We ran HSE06 on r²SCAN geometries on the C PKA in C (Fd-3m) (primary knock-on atom with 4 bonds to C, given 27.1 eV of kinetic energy along [-0.04 -0.73 1], 35° from head-on with a bonded neighbor, aimed 0.4 Å wide of the C atom 2.5 Å ahead, one 184-atom simulation at 0 K) (remark: not checked against measurements) and found that its maximum potential energy along the trajectory relative to the perfect crystal is 23.98 eV. We ran r²SCAN molecular dynamics on the N PKA in AlN (P63mc) (WZ, PKA coordinated by 4 Al, 192 atoms, 0 K, [-0.37 1 -0.63 0.32] recoil, 20° to a PKA→bonded neighbor vector, impact parameter b = 0.7 Å for Al 1.8 Å downrange, single run, E_PKA = 39.1 eV) and found that its ΔE_pot at 2.42 fs (relative to the pristine crystal) is 5.70 eV, its ΔE_pot at 3.41 fs (relative to the pristine crystal) is 12.83 eV, its ΔE_pot at 5.59 fs (relative to the pristine crystal) is 19.78 eV, its ΔE_pot at 7.84 fs (relative to the pristine crystal) is 9.42 eV, its ΔE_pot at 11.87 fs (relative to the pristine crystal) is 13.39 eV and its ΔE_pot at 17.14 fs (relative to the pristine crystal) is 16.16 eV. We ran r²SCAN molecular dynamics on the Si PKA in N4Si3 (β-Si3N4 structure, bonded to 4 N, 182-atom cell at 0 K, kicked along [0.18 -0.36 0.18 -1], 49° from pointing at a bonded neighbour, on a line that passes 0.8 Å from the Si atom 4.1 Å ahead, one trajectory after a recoil of 67.5 eV) and found that its ΔE_pot at 36.44 fs (relative to the pristine crystal) is 42.83 eV, its ΔE_pot at 55.31 fs (relative to the pristine crystal) is 46.25 eV, its ΔE_pot at 82.74 fs (relative to the pristine crystal) is 40.84 eV, its ΔE_pot at 122.69 fs (relative to the pristine crystal) is 37.01 eV, its ΔE_pot at 184.51 fs (relative to the pristine crystal) is 32.97 eV and its ΔE_pot at 277.1 fs (relative to the pristine crystal) is 24.37 eV. When the Si PKA in Si (Fd-3m) (primary knock-on atom with 4 bonds to Si, given 14.3 eV of kinetic energy along [-1 -0.48 0.9], 16° from head-on with a bonded neighbor, aimed 0.7 Å wide of the Si atom 2.3 Å ahead, one 144-atom simulation at 0 K) is calculated with DFT-r2SCAN (remark: not checked against measurements), the maximum potential energy along the trajectory relative to the perfect crystal is 12.29 eV.